Simulation summary

Q: What does r2SCAN give for KMn2ScS4 (potassium manganese scandium sulfide) (space group P-3m1)?
A: The formation energy is -1.55 eV per atom.

Q: What does r2SCAN+U give for MgNiCo3O8 (magnesium nickel cobalt oxide) (space group R3m)?
A: The formation energy is -1.28 eV per atom.

Task: estimate the r2SCAN result for KY5Ag4O10 (potassium yttrium silver oxide) (space group P63/mmc).
Answer: formation energy -2.59 eV per atom

Task: estimate the HSEsol result for K2HfCl6 (space group Fm-3m).
Answer: formation energy -2.13 eV per atom
Experiment gives it a formation enthalpy of -1957 kJ/mol (298 K).

Q: What does PBE give for KB2H7 (space group C2)?
A: The formation energy is -0.25 eV per atom.

Task: estimate the r2SCAN+D4 result for HgC2H6 (space group Pnnm).
Answer: formation energy -0.04 eV per atom

Task: estimate the r2SCAN+U result for LiAg3Mn2O6 (lithium silver manganese oxide) (space group C2/m).
Answer: formation energy -1.40 eV per atom

Task: estimate the r2SCAN result for antiperovskite Sc3AlC (space group Pm-3m).
Answer: formation energy -0.69 eV per atom

Task: estimate the r2SCAN+U result for V8O9 (space group P-1).
Answer: formation energy -2.24 eV per atom

Task: estimate the r2SCAN result for Ga-I.
Answer: formation energy 0.00 eV per atom

Q: What does r2SCAN give for Sr3Mg3W2O12 (strontium magnesium tungsten oxide) (space group Ia-3d)?
A: The formation energy is -2.91 eV per atom.

Task: estimate the r2SCAN+rVV10 result for intermetallic Ba5In3 (space group I4/mcm).
Answer: formation energy -0.45 eV per atom

Q: What does r2SCAN+D4 give for Bi2Ge2Te3Se2 (space group P-3m1)?
A: The formation energy is -0.20 eV per atom.

Task: estimate the r2SCAN result for BePdF6 (beryllium palladium fluoride) (space group R-3).
Answer: formation energy -2.10 eV per atom

Q: What does r2SCAN give for LiBaF3 (lithium barium fluoride) (space group P63/mmc)?
A: The formation energy is -3.79 eV per atom.

Q: What does r2SCAN give for Cs3BiF6 (cesium bismuth fluoride) (space group Fm-3m)?
A: The formation energy is -2.79 eV per atom.